First-principles data

Within HSE06, AlBN2 [P-4m2, No. 115] (biaxially strained by +1.5% in the (110) plane) is found to have a calculated minimum direct band gap of 4.443 eV.

LiIrSe2 [R-3m, No. 166] was studied in MACE-MPA-0 (machine-learned potential), where its elastic modulus C44 equals 9.40 GPa, its Voigt-Reuss-Hill Poisson ratio ν_VRH equals 0.341, its longitudinal acoustic velocity (polycrystalline average) equals 3.259 km/s, its vt (polycrystal) equals 1.603 km/s and its Debye temperature ΘD from the average sound velocity equals 202.1 K.